First-principles data

Within HSEsol, RbMgAs in P4/nmm is found to have a formation energy of -0.77 eV/atom.
Within DFT (PBE), Au4P2S6 in P-1 is found to have a formation energy of -0.13 eV/atom.
triclinic CsLiAs2O6 in #1 was studied in DD-r2SCANH with spin-orbit coupling, where its excess of the least direct gap over the band gap by DD-r2SCANH equals 0.21 eV.
Within r2SCAN meta-GGA, tetragonal V2O5 in #80 is found to have a formation energy of -2.42 eV/atom. Experimentally, V2O5 (Pmmn) has a formation enthalpy of -373 kcal/mol (298 K).